Q: What does RPBE give for ZnO (space group No. 186) (wurtzite structure, in biaxial tension in (11-20), equal strains in the plane, free along its normal)?
A: The average biaxial true stress at 0.8% equibiaxial strain is 1.41 GPa, the average biaxial true stress at 2% equibiaxial strain is 3.58 GPa, the average biaxial true stress at 4% equibiaxial strain is 7.20 GPa, the average biaxial true stress at 6% equibiaxial strain is 10.7 GPa, the average biaxial true stress at 8% equibiaxial strain is 13.8 GPa and the average biaxial true stress at 10% equibiaxial strain is 16.2 GPa.